Ta4C3 (space group R3m) by RPBE -> adsorption energy of H by RPBE -0.938 eV
Zr5Te4 (110) surface (space group I4/m) by RPBE -> adsorption energy of H by RPBE -0.52 eV, adsorption energy of N by RPBE -2.19 eV, adsorption energy of H less that of N by RPBE 1.67 eV
LaPd2Ge2 (space group I4/mmm), (001) surface, slab: large by RPBE -> adsorption energy of H by RPBE -0.063 eV
Sc12Ni6Al (100) surface (space group Im-3) by RPBE -> adsorption energy of H by RPBE -0.93 eV
Gd5Ru2O12 (100) surface (space group C2/m), slab: large by RPBE -> adsorption energy of H by RPBE -1.02 eV, adsorption energy of CH3 by RPBE 0.53 eV, adsorption energy of H less that of CH3 by RPBE -1.54 eV
Ti7TaN8 (100) surface (space group Fm-3m) by RPBE -> adsorption energy of H by RPBE -0.27 eV, adsorption energy of OH by RPBE -1.177 eV, adsorption energy of H less that of OH by RPBE 0.91 eV
MgPdIn (111) surface (space group F-43m) by RPBE -> adsorption energy of H by RPBE 0.00 eV, adsorption energy of OH by RPBE -0.49 eV, adsorption energy of H less that of OH by RPBE 0.49 eV
Mn5B6 (131) surface (space group Cmmm) by RPBE -> adsorption energy of H by RPBE -0.42 eV, adsorption energy of CH3 by RPBE 0.54 eV, adsorption energy of H less that of CH3 by RPBE -0.96 eV